Calculated properties

| Crystal | Space group | Method | Rigidity modulus [GPa] | Young's modulus (Y) [GPa] |
|---|---|---|---|---|
| Hf2FeIr5B2 | P4/mbm | r2SCAN meta-GGA | 134 | 347 |
| NbAu2 | I4/mmm | r2SCAN meta-GGA | 49 | 133 |
| Lu5Bi3S12 | Pm | r2SCAN+rVV10 | 31 | 81 |
| wolframite-type nickel molybdate | - | r2SCAN+U+rVV10 | 52 | 141 |
| NaCuAl2Si | I4/mmm | r2SCAN meta-GGA | 35 | 88 |
| La3Ge5 | Cmcm | r2SCAN meta-GGA | 33 | 86 |
| LiCaLuMg3N4 | Pc | r2SCAN meta-GGA | 92 | 218 |
| K5LiIn2NHS5 | Cc | r2SCAN+rVV10 | 10 | 26 |